Simulation summary

Zn2NiO4 [Imma], (110) surface, ending in half a plane of Zn over ZnNiO4
functional: r²SCAN
surface energy σ: 1.04 J/m^2

(101) D022 Pd3In surface, Pd termination above In
functional: r²SCAN
work function φ: 4.36 eV

c-silicon, substitutional Ce impurity, in the growth that favours it most
functional: r2SCAN with HSE06 band edges
defect formation energy of the +2 charge state for E_F at the valence band edge: 3.91 eV
defect formation energy of the +1 charge state for E_F at the valence band edge: 3.57 eV
defect formation energy of the 0 charge state for E_F at the valence band edge: 4.35 eV
defect formation energy of the -1 charge state for E_F at the valence band edge: 5.26 eV
defect formation energy of the -2 charge state for E_F at the valence band edge: 6.72 eV

K4Nb8SiO18(PO4)4 [P-4m2], Si antisite on the Nb site, site 4i at 0.32 0.32 0.5
functional: r2SCAN with HSE06 band edges
remark: By its imaginary polar vibration the perfect crystal would distort at 0 K, and these numbers are for the undistorted form
number of unpaired electrons (q = +1): 0.00
number of unpaired electrons (q = 0): 1
number of unpaired electrons (q = -1): 0.00

GaAlN2 [Pmc21], Ga-site vacancy
functional: r2SCAN with HSE06 band edges
spectral width of the emission at T = 300 K (e⁻ capture, initial q = -2): 0.49 eV

Ta2Pt3S8 [Pbam], (Pt_Ta + Ta_Pt) defect complex, charge: 0
functional: r²SCAN
formation energy of a pair of neighbouring anti-site defects: 2.66 eV

ZrO2 (zirconia), Co interstitial migration, monoclinic, 2+ charge state, unpaired electrons: 1
functional: r²SCAN
remark: If the spin changes on the way, to 3 unpaired electrons, the barrier in r2SCAN could be as low as 2.90 eV; If the spin changes on the way, to 3 unpaired electrons, the barrier in HSE06 could be as low as 2.59 eV; this method missed its lab check
activation energy for migration along [1 0 1]: 3.29 eV

TaPd9In2 [P4/mmm], neutral In vacancy, In-rich
functional: r²SCAN
defect formation energy without geometry optimisation: 3.45 eV
change in net magnetic moment: 0.0 μB

wurtzite AlN [P63mc], Sc on Al's site, in the growth that favours it most
functional: r2SCAN with HSE06 band edges
defect formation energy of the +1 charge state for E_F at the valence band edge: 1.19 eV
defect formation energy of the 0 charge state for E_F at the valence band edge: 1.33 eV
defect formation energy of the -1 charge state for E_F at the valence band edge: 7.09 eV

CaSc2O4 [Cmcm], interstitial Sc
functional: DD-RSH-CAM
(3+/2+) charge transition level above the VBM: 5.42 eV
(3+/2+) charge transition level below the CBM: 0.49 eV

HfI4 (hafnium tetraiodide) [C2/c], Te atom occupying an I lattice site, site 8f at 0.17 0.12 0.37
functional: r2SCAN+rVV10 with HSE06 band edges
no-phonon line energy for electron trapping by the defect in charge state 0: 1.60 eV
Franck–Condon relaxation energy on electron trapping by the 0 charge state: 0.55 eV
avg. phonon energy (e⁻ capture at q = 0): 15 meV
lower bound to the Huang-Rhys S factor for electron capture at a centre in charge state 0: 37.3
classical NMP barrier (e⁻ capture, initial charge state 0): 0.51 eV
photoluminescence peak energy for radiative recombination of a conduction-band electron with the defect in charge state 0: 1.05 eV

MgPd5 [Cmmm], (001) surface, ending in MgPd2 over 3 Pd
functional: r²SCAN
work function φ: 4.50 eV